Calculated properties

- fluorinated monoclinic HfO2(-111), with 18.3 F per nm², Si atom (bonded to 3 H and Si; 1.5 Å above the adsorbate-free surface's top heavy atom) of intact adsorbed Si2H6, coverage 0.76 per nm²: PBEsol ΔSCF on r²SCAN+rVV10 geometries (remark: not checked against measurements; the surface is metastable, as it has a lower form) Si 2p3/2 core-level shift with respect to Si bound to 3 H and another Si in gaseous Si2H6 -0.04 eV
- (0001)-oriented α-Al2O3 with its surface hydroxylated to 15.3 bridging OH per nm², Si atom (in Cl4Si2; bonded to 3 Cl and Si) of the adsorbed product of the step O-H* + O-Si(SiCl3)Cl2* → (O)2Si(SiCl3)Cl* + HCl (earlier: Si2Cl6 binds at O-H and loses Cl as HCl; SiCl3 = trichlorosilyl), at a coverage of 0.73/nm²: HSE06 ΔSCF on r²SCAN+rVV10 geometries (remark: not checked against measurements; the product may have lower forms) Si 2p3/2 core-level shift with respect to Si bound to 3 Cl and another Si in gaseous Si2Cl6 -2.13 eV
- clean TiN(100), Si atom (in SiH3; bonded to 3 H, and to 2 Ti of the surface) of the adsorbed product of the step SiH4 → SiH3* + H*, at a coverage of 0.86/nm²: PBEsol ΔSCF on r²SCAN+rVV10 geometries (remark: not checked against measurements; the program warned about the relaxation's electronic state; the product may have lower forms) EB(Si 2p3/2) + Φ(adsorbate-free surface) − EB(Si 2p3/2 of Si bonded to 4 H in gas-phase SiH4) -4.51 eV
- clean β-Si3N4(0001) slab, Si atom (in H2ISi; bonded to 2 H and I, and to N of the surface) of reacted SiH2I2 (split into H2ISi (on N and Si) and I (on Si)), at a coverage of 0.67/nm²: HSE06 ΔSCF on r²SCAN+rVV10 geometries (remark: not checked against measurements; the surface is metastable, as it has a lower form; other products may be lower) Si 2p3/2 core-level shift relative to Si bonded to 2 H and 2 I in gas-phase SiH2I2 -0.73 eV